Relaxed structures from a DFT study of Ta(NH)I3 adsorbed on N-terminated ε-TaN(10-11)

They can include metastable forms and reference structures, such as a clean host or a free molecule. Learned potentials proposed many of the starting structures, and made any amorphous part.

A slab (HI3N49Ta49), relaxed in rev-vdW-DF2 with the first 56 atoms held:
102
Lattice="10.7408 0 0 0 10.4199 0 0 0 27.5" pbc="T T F"
N 3.712 1.023 6
N 9.083 3.628 6
N 3.712 6.233 6
N 9.083 8.838 6
Ta 5.541 0 6.553
Ta 0.17 2.605 6.553
Ta 5.541 5.21 6.553
Ta 0.17 7.815 6.553
Ta 2.224 0 6.961
N 7.594 0.559 6.961
Ta 7.594 2.605 6.961
N 2.224 3.164 6.961
Ta 2.224 5.21 6.961
N 7.594 5.769 6.961
Ta 7.594 7.815 6.961
N 2.224 8.374 6.961
Ta 9.648 0 7.369
Ta 4.277 2.605 7.369
Ta 9.648 5.21 7.369
Ta 4.277 7.815 7.369
N 0.735 1.023 7.922
N 6.106 3.628 7.922
N 0.735 6.233 7.922
N 6.106 8.838 7.922
N 5.292 1.023 8.447
N 10.662 3.628 8.447
N 5.292 6.233 8.447
N 10.662 8.838 8.447
Ta 7.12 0 9
Ta 1.75 2.605 9
Ta 7.12 5.21 9
Ta 1.75 7.815 9
Ta 3.803 0 9.408
N 9.174 0.559 9.408
Ta 9.174 2.605 9.408
N 3.803 3.164 9.408
Ta 3.803 5.21 9.408
N 9.174 5.769 9.408
Ta 9.174 7.815 9.408
N 3.803 8.374 9.408
Ta 0.486 0 9.816
Ta 5.857 2.605 9.816
Ta 0.486 5.21 9.816
Ta 5.857 7.815 9.816
N 2.315 1.023 10.369
N 7.685 3.628 10.369
N 2.315 6.233 10.369
N 7.685 8.838 10.369
N 6.872 1.023 10.894
N 1.501 3.628 10.894
N 6.872 6.233 10.894
N 1.501 8.838 10.894
Ta 8.7 0 11.447
Ta 3.33 2.605 11.447
Ta 8.7 5.21 11.447
Ta 3.33 7.815 11.447
Ta 0.022 2.586 11.845
N 0.012 5.762 11.841
N 5.394 8.38 11.827
Ta 5.383 0.004 11.857
N 0.018 0.547 11.859
N 5.387 3.168 11.86
Ta 5.397 5.205 11.863
Ta 0.019 7.809 11.857
Ta 2.07 0.004 12.273
Ta 7.435 2.603 12.274
Ta 2.062 5.208 12.261
Ta 7.45 7.806 12.27
N 3.885 1.038 12.8
N 9.274 3.614 12.782
N 3.891 6.234 12.781
N 9.269 8.844 12.79
N 3.045 3.616 13.335
N 8.435 6.18 13.325
N 8.405 0.984 13.37
N 3.06 8.812 13.363
Ta 4.948 7.853 13.848
Ta 4.974 2.635 13.931
Ta 10.359 5.204 13.904
Ta 10.363 10.41 13.925
Ta 6.835 0.007 14.329
N 1.612 0.606 14.289
Ta 1.492 2.608 14.264
N 7.008 3.21 14.328
N 1.635 5.775 14.333
Ta 1.485 7.787 14.303
N 7.007 8.369 14.328
Ta 6.931 5.204 14.387
Ta 9.096 2.634 14.588
Ta 3.716 5.256 14.575
Ta 3.717 0.009 14.653
Ta 9.107 7.753 14.66
N 5.328 1.037 15.15
N 0.002 3.594 15.153
N 10.706 8.784 15.168
N 5.284 6.297 15.325
N 8.004 6.49 16.002
Ta 6.377 7.66 16.289
H 8.367 5.967 16.804
I 2.939 8.87 16.903
I 7.635 10.092 17.197
I 5.959 6.723 18.82

A slab (HI3N49Ta49), relaxed in rev-vdW-DF2 with the first 56 atoms held:
102
Lattice="10.7408 0 0 0 10.4199 0 0 0 27.5" pbc="T T F"
N 3.712 1.023 6
N 9.083 3.628 6
N 3.712 6.233 6
N 9.083 8.838 6
Ta 5.541 0 6.553
Ta 0.17 2.605 6.553
Ta 5.541 5.21 6.553
Ta 0.17 7.815 6.553
Ta 2.224 0 6.961
N 7.594 0.559 6.961
Ta 7.594 2.605 6.961
N 2.224 3.164 6.961
Ta 2.224 5.21 6.961
N 7.594 5.769 6.961
Ta 7.594 7.815 6.961
N 2.224 8.374 6.961
Ta 9.648 0 7.369
Ta 4.277 2.605 7.369
Ta 9.648 5.21 7.369
Ta 4.277 7.815 7.369
N 0.735 1.023 7.922
N 6.106 3.628 7.922
N 0.735 6.233 7.922
N 6.106 8.838 7.922
N 5.292 1.023 8.447
N 10.662 3.628 8.447
N 5.292 6.233 8.447
N 10.662 8.838 8.447
Ta 7.12 0 9
Ta 1.75 2.605 9
Ta 7.12 5.21 9
Ta 1.75 7.815 9
Ta 3.803 0 9.408
N 9.174 0.559 9.408
Ta 9.174 2.605 9.408
N 3.803 3.164 9.408
Ta 3.803 5.21 9.408
N 9.174 5.769 9.408
Ta 9.174 7.815 9.408
N 3.803 8.374 9.408
Ta 0.486 0 9.816
Ta 5.857 2.605 9.816
Ta 0.486 5.21 9.816
Ta 5.857 7.815 9.816
N 2.315 1.023 10.369
N 7.685 3.628 10.369
N 2.315 6.233 10.369
N 7.685 8.838 10.369
N 6.872 1.023 10.894
N 1.501 3.628 10.894
N 6.872 6.233 10.894
N 1.501 8.838 10.894
Ta 8.7 0 11.447
Ta 3.33 2.605 11.447
Ta 8.7 5.21 11.447
Ta 3.33 7.815 11.447
Ta 0.022 2.586 11.844
N 0.012 5.762 11.841
N 5.395 8.38 11.827
Ta 5.383 0.004 11.857
N 0.018 0.547 11.859
N 5.388 3.168 11.86
Ta 5.397 5.205 11.863
Ta 0.018 7.809 11.857
Ta 2.07 0.004 12.273
Ta 7.435 2.602 12.274
Ta 2.062 5.208 12.261
Ta 7.45 7.806 12.27
N 3.885 1.038 12.8
N 9.274 3.614 12.782
N 3.891 6.234 12.781
N 9.269 8.844 12.79
N 3.045 3.616 13.335
N 8.435 6.18 13.325
N 8.405 0.984 13.369
N 3.06 8.813 13.363
Ta 4.948 7.853 13.847
Ta 4.974 2.635 13.931
Ta 10.359 5.204 13.904
Ta 10.362 10.41 13.926
Ta 6.836 0.007 14.33
N 1.611 0.606 14.289
Ta 1.493 2.608 14.264
N 7.009 3.211 14.328
N 1.635 5.775 14.333
Ta 1.485 7.787 14.302
N 7.007 8.369 14.327
Ta 6.931 5.204 14.387
Ta 9.096 2.633 14.588
Ta 3.716 5.256 14.575
Ta 3.717 0.009 14.653
Ta 9.108 7.753 14.66
N 5.328 1.038 15.15
N 0.002 3.593 15.152
N 10.705 8.785 15.169
N 5.283 6.298 15.325
N 8.003 6.491 16.001
Ta 6.377 7.66 16.289
H 8.366 5.969 16.804
I 2.946 8.866 16.902
I 7.621 10.092 17.204
I 5.961 6.708 18.816

A slab (HI3N49Ta49), relaxed in rev-vdW-DF2 with the first 56 atoms held:
102
Lattice="10.7408 0 0 0 10.4199 0 0 0 27.5" pbc="T T F"
N 3.712 1.023 6
N 9.083 3.628 6
N 3.712 6.233 6
N 9.083 8.838 6
Ta 5.541 0 6.553
Ta 0.17 2.605 6.553
Ta 5.541 5.21 6.553
Ta 0.17 7.815 6.553
Ta 2.224 0 6.961
N 7.594 0.559 6.961
Ta 7.594 2.605 6.961
N 2.224 3.164 6.961
Ta 2.224 5.21 6.961
N 7.594 5.769 6.961
Ta 7.594 7.815 6.961
N 2.224 8.374 6.961
Ta 9.648 0 7.369
Ta 4.277 2.605 7.369
Ta 9.648 5.21 7.369
Ta 4.277 7.815 7.369
N 0.735 1.023 7.922
N 6.106 3.628 7.922
N 0.735 6.233 7.922
N 6.106 8.838 7.922
N 5.292 1.023 8.447
N 10.662 3.628 8.447
N 5.292 6.233 8.447
N 10.662 8.838 8.447
Ta 7.12 0 9
Ta 1.75 2.605 9
Ta 7.12 5.21 9
Ta 1.75 7.815 9
Ta 3.803 0 9.408
N 9.174 0.559 9.408
Ta 9.174 2.605 9.408
N 3.803 3.164 9.408
Ta 3.803 5.21 9.408
N 9.174 5.769 9.408
Ta 9.174 7.815 9.408
N 3.803 8.374 9.408
Ta 0.486 0 9.816
Ta 5.857 2.605 9.816
Ta 0.486 5.21 9.816
Ta 5.857 7.815 9.816
N 2.315 1.023 10.369
N 7.685 3.628 10.369
N 2.315 6.233 10.369
N 7.685 8.838 10.369
N 6.872 1.023 10.894
N 1.501 3.628 10.894
N 6.872 6.233 10.894
N 1.501 8.838 10.894
Ta 8.7 0 11.447
Ta 3.33 2.605 11.447
Ta 8.7 5.21 11.447
Ta 3.33 7.815 11.447
N 5.381 3.161 11.849
N 0.016 5.786 11.821
Ta 0.002 7.83 11.843
Ta 5.394 10.411 11.842
N 0.016 0.551 11.859
Ta 0.027 2.594 11.863
Ta 5.389 5.208 11.862
N 5.39 8.37 11.855
Ta 2.076 5.186 12.233
Ta 7.437 2.606 12.275
Ta 7.449 7.824 12.276
Ta 2.065 10.41 12.279
N 3.907 1.017 12.782
N 9.262 3.63 12.782
N 3.89 6.243 12.798
N 9.262 8.851 12.81
N 8.429 1.018 13.354
N 3.074 3.583 13.389
N 8.403 6.207 13.363
N 3.058 8.794 13.39
Ta 10.289 5.259 13.84
Ta 10.364 0.023 13.937
Ta 4.998 2.605 13.904
Ta 5.018 7.835 13.924
N 1.549 5.742 14.159
Ta 6.862 0.017 14.255
N 1.66 0.571 14.339
Ta 1.497 2.589 14.301
N 7.018 3.19 14.349
Ta 6.84 5.207 14.331
N 6.993 8.444 14.265
Ta 1.486 7.795 14.386
Ta 3.731 0.033 14.583
Ta 9.122 2.672 14.586
Ta 3.65 5.24 14.647
Ta 9.1 7.802 14.682
N 5.313 6.25 15.144
N 5.379 0.991 15.159
N 10.732 8.828 15.174
N 10.74 3.732 15.291
N 2.569 6.829 15.945
Ta 1.214 5.161 16.167
I 3.174 3.186 16.831
H 3.028 7.26 16.757
I 7.974 6.508 16.913
I 0.737 5.818 18.755

A slab (HI3N49Ta49), relaxed in rev-vdW-DF2 with the first 56 atoms held:
102
Lattice="10.7408 0 0 0 10.4199 0 0 0 27.5" pbc="T T F"
N 3.712 1.023 6
N 9.083 3.628 6
N 3.712 6.233 6
N 9.083 8.838 6
Ta 5.541 0 6.553
Ta 0.17 2.605 6.553
Ta 5.541 5.21 6.553
Ta 0.17 7.815 6.553
Ta 2.224 0 6.961
N 7.594 0.559 6.961
Ta 7.594 2.605 6.961
N 2.224 3.164 6.961
Ta 2.224 5.21 6.961
N 7.594 5.769 6.961
Ta 7.594 7.815 6.961
N 2.224 8.374 6.961
Ta 9.648 0 7.369
Ta 4.277 2.605 7.369
Ta 9.648 5.21 7.369
Ta 4.277 7.815 7.369
N 0.735 1.023 7.922
N 6.106 3.628 7.922
N 0.735 6.233 7.922
N 6.106 8.838 7.922
N 5.292 1.023 8.447
N 10.662 3.628 8.447
N 5.292 6.233 8.447
N 10.662 8.838 8.447
Ta 7.12 0 9
Ta 1.75 2.605 9
Ta 7.12 5.21 9
Ta 1.75 7.815 9
Ta 3.803 0 9.408
N 9.174 0.559 9.408
Ta 9.174 2.605 9.408
N 3.803 3.164 9.408
Ta 3.803 5.21 9.408
N 9.174 5.769 9.408
Ta 9.174 7.815 9.408
N 3.803 8.374 9.408
Ta 0.486 0 9.816
Ta 5.857 2.605 9.816
Ta 0.486 5.21 9.816
Ta 5.857 7.815 9.816
N 2.315 1.023 10.369
N 7.685 3.628 10.369
N 2.315 6.233 10.369
N 7.685 8.838 10.369
N 6.872 1.023 10.894
N 1.501 3.628 10.894
N 6.872 6.233 10.894
N 1.501 8.838 10.894
Ta 8.7 0 11.447
Ta 3.33 2.605 11.447
Ta 8.7 5.21 11.447
Ta 3.33 7.815 11.447
Ta 0.016 2.594 11.848
Ta 5.379 10.415 11.847
N 0.02 0.553 11.861
N 5.384 3.151 11.853
Ta 5.399 5.192 11.853
N 0.004 5.77 11.854
Ta 0.014 7.817 11.873
N 5.384 8.368 11.85
Ta 7.436 2.602 12.261
Ta 2.071 5.205 12.258
Ta 7.443 7.821 12.274
Ta 2.07 10.416 12.276
N 3.892 1.036 12.788
N 9.275 3.63 12.798
N 3.904 6.221 12.788
N 9.248 8.864 12.783
N 8.409 1.001 13.319
N 3.047 3.6 13.321
N 8.425 6.191 13.403
N 3.059 8.788 13.372
Ta 10.334 0.026 13.929
Ta 4.976 2.602 13.93
Ta 10.384 5.218 13.935
Ta 4.982 7.814 13.902
Ta 6.855 0.005 14.246
N 1.607 0.614 14.291
Ta 1.498 2.609 14.267
N 7.004 3.171 14.322
Ta 6.838 5.178 14.265
N 1.666 5.766 14.294
Ta 1.478 7.766 14.295
N 6.943 8.428 14.285
Ta 3.707 0.021 14.638
Ta 9.097 2.623 14.592
Ta 3.737 5.198 14.587
Ta 9.017 7.812 14.653
N 5.369 0.964 15.156
N 10.732 3.576 15.155
N 5.365 6.185 15.152
N 0.002 8.876 15.257
N 8.667 7.522 16.669
I 3.085 8.749 16.818
Ta 10.536 7.867 16.971
H 7.822 7.535 17.249
I 0.964 5.645 17.981
I 10.371 9.841 18.787
